DFT results

LDA predicts that a 2D sheet of ordered TaS0.5Se1.5 (space group Pm) (1-layer) has a density of states within about 0.2 eV of the Fermi energy of 0.739 states/eV per atom.
LDA gives a (0001) film of Co (about 12 Å thick, with Cu for the outermost Co) a density of states within about 0.2 eV of the Fermi energy of 0.822 states/eV per atom, a spin polarization P close to the Fermi level of -54.85 % and a largest atomic spin magnetic moment of 1.623 μ_B.
rev-vdW-DF2 gives a sheet of CrPt3Se8 (space group P2/m) (2 layers) a density of states within about 0.2 eV of the Fermi energy of 0.291 states/eV per atom, a spin polarization P close to the Fermi level of 40.90 % and a largest atomic spin magnetic moment of 2.729 μ_B.
PBE gives a 2D sheet of FeCl2 (ferrous chloride) (space group R-3m) (3-layer slab) a density of states within about 0.2 eV of the Fermi energy of 0.847 states/eV per atom, a spin polarization P close to the Fermi level of -100 % and a largest atomic spin magnetic moment of 3.409 μ_B.
r²SCAN+rVV10 gives PtPdGeSi (100) (space group Pmn21) (slab thickness = 7.2 Å) a density of states within about 0.2 eV of the Fermi energy of 0.372 states/eV per atom.
PBE predicts that the (001) facet of MnTe2 (manganese ditelluride) (space group Fd-3m) (slab thickness = 10.9 Å) (remark: doubtful) has a density of states within about 0.2 eV of the Fermi energy of 0.361 states/eV per atom.
PBEsol predicts that TaNb2C3 (010) (space group Immm) (slab thickness = 8.9 Å) has a density of states within about 0.2 eV of the Fermi energy of 0.383 states/eV per atom.
r2SCAN predicts that Ni3Cd2Sn2 (001) (space group C2/m) (slab thickness = 14.7 Å) has a density of states within about 0.2 eV of the Fermi energy of 0.646 states/eV per atom.
optB88-vdW gives Te (tellurium) (space group Cmmm) a density of states within about 0.2 eV of the Fermi energy of 0.613 states/eV per atom and an average Fermi velocity of 14.93 10⁵ m/s.
r²SCAN+rVV10 gives a (11-20)-oriented film of ZrB2 (zirconium diboride) (around 9 Å in thickness) a density of states within about 0.2 eV of the Fermi energy of 0.402 states/eV per atom.
BLYP gives Ga2CO (11-20) (space group P3m1) (slab thickness = 8.3 Å) (remark: doubtful) a density of states within about 0.2 eV of the Fermi energy of 0.111 states/eV per atom.
r2SCAN gives the (110) surface of L10 FeNi (space group P4/mmm) (5.2 Å film) a density of states within about 0.2 eV of the Fermi energy of 0.828 states/eV per atom, a spin polarization P close to the Fermi level of -65.26 % and a largest atomic spin magnetic moment of 3.174 μ_B.